Simulation summary

When Si at the Σ5 (210)[001] symmetric tilt grain boundary in bcc W (substituting on the most compressed W site, one solute atom per 0.90 nm²) is calculated with r²SCAN (remark: this method missed its lab check), the segregation energy from a substitutional site in bulk W (negative if bound) is -0.82 eV.